{"compound": "Ga3NPAs(100) surface", "space_group": "Imm2, No. 44", "system": "film thickness 7.4 Å", "method": "MS2", "electron affinity (EA) [eV]": 4.73}
{"compound": "Ag3Te(311) surface", "space_group": "Pm-3m, No. 221", "system": "film thickness 7.7 Å", "method": "r2SCAN+SOC", "electron affinity (EA) [eV]": 4.89}
{"compound": "SrSnO3(110) surface", "space_group": "Cmcm, No. 63", "system": "film thickness 6.1 Å", "method": "HISS", "electron affinity (EA) [eV]": 2.81}
{"compound": "CaSn2Te3(010) surface", "space_group": "Immm, No. 71", "system": "film thickness 9.4 Å", "method": "HSE03", "electron affinity (EA) [eV]": 3.45}
{"compound": "SrTiO3(10-11) surface", "space_group": "R-3, No. 148", "system": "film thickness 4.4 Å", "measured": "SrTiO3 (Pm-3m): electron affinity 3.9 eV", "method": "HSE06", "electron affinity (EA) [eV]": 1.13}
{"compound": "Ag2TlAsS4(001) surface", "space_group": "I222, No. 23", "system": "film thickness 12.1 Å", "method": "rSCAN", "electron affinity (EA) [eV]": 4.20}
{"compound": "Rb2LiCoCl6(11-20) surface", "space_group": "P-3m1, No. 164", "system": "film thickness 6.8 Å", "method": "PBEsol", "electron affinity (EA) [eV]": 4.45}
{"compound": "BeCd3S2Te2", "space_group": "R3m", "system": "(11-20) surface, 6.3 Å film", "method": "HSE06", "electron affinity (EA) [eV]": 3.60}
{"compound": "Al5P3As2", "space_group": "C2", "system": "(100) surface, 13.2 Å film", "method": "HISS", "electron affinity (EA) [eV]": 4.60}
{"compound": "LaCuO3(010) surface", "space_group": "Pbcm, No. 57", "system": "film thickness 19.0 Å", "method": "HSE06", "electron affinity (EA) [eV]": 3.70}
{"compound": "Cd3Zn2Te5", "space_group": "I-4m2", "system": "(100) surface, 8.9 Å film", "method": "HSE06", "electron affinity (EA) [eV]": 3.44}
{"compound": "In3GaSe3S", "system": "neutral sulfur-on-indium antisite (next to 1 Ga and 3 Se) in a sheet, supercell size: 32 atoms", "method": "r2SCAN", "remark": "doubtful", "electron affinity (EA) [eV]": 5.55}
{"compound": "EuZnSbF", "system": "(100) slab, ~8 Å thick, outermost Sb replaced by As", "method": "PBEsol", "electron affinity (EA) [eV]": 2.42}
{"compound": "In3NP2(110) surface", "space_group": "Cmc2_1, No. 36", "system": "film thickness 7.7 Å", "method": "r2SCAN", "electron affinity (EA) [eV]": 4.14}
{"compound": "HfZrPtSe6", "space_group": "Cm, No. 8", "system": "2D form, thickness of 2 layers", "method": "optB86b-vdW", "electron affinity (EA) [eV]": 4.86}
{"compound": "ScInSe2(11-20) surface", "space_group": "R3m, No. 160", "system": "film thickness 7.6 Å", "method": "HISS+SOC", "electron affinity (EA) [eV]": 3.86}
{"compound": "BeCd4Te5(100) surface", "space_group": "Imm2, No. 44", "system": "film thickness 8.9 Å", "method": "PBEsol", "electron affinity (EA) [eV]": 3.67}
{"compound": "ZrTiO4(001) surface", "space_group": "C2/m, No. 12", "system": "film thickness 7.2 Å", "method": "r2SCAN", "electron affinity (EA) [eV]": 3.12}
{"compound": "Hf2Pt3S7Se3", "system": "neutral platinum-on-hafnium antisite (next to 1 S and 5 Se) in a sheet, supercell size: 30 atoms", "method": "HISS+SOC", "remark": "doubtful", "electron affinity (EA) [eV]": 4.48}
{"compound": "ThCuPO", "space_group": "P4/nmm", "system": "(100) surface, 7.7 Å film", "method": "HSEsol", "electron affinity (EA) [eV]": 2.99}
{"compound": "Sn3O4", "space_group": "P2_1/c, No. 14", "system": "2D form, 1-layer", "method": "BEEF-vdW", "electron affinity (EA) [eV]": 2.66}
{"compound": "marrite (AgPbAsS3)", "system": "(001)-oriented surface, film thickness 3.6 Å", "method": "PBEsol", "electron affinity (EA) [eV]": 3.73}
{"compound": "ScNbO4(010) surface", "space_group": "C2/c, No. 15", "system": "film thickness 10.5 Å", "method": "PBEsol", "remark": "doubtful: the cells may differ in a second way, such as a distortion that only some of them made, so their differences needn't come from the stated change", "electron affinity (EA) [eV]": 3.28}
{"compound": "RbBi2Br7(010) surface", "space_group": "P-1, No. 2", "system": "film thickness 9.1 Å", "method": "vdW-DF3-opt1", "electron affinity (EA) [eV]": 4.12}